Simulation summary

ordered PbZr0.5Hf0.5O3 (No. 123), lattice parameters set to Pb2ZrTiO6 values; optB86b-vdW; theoretical smallest direct gap 2.429 eV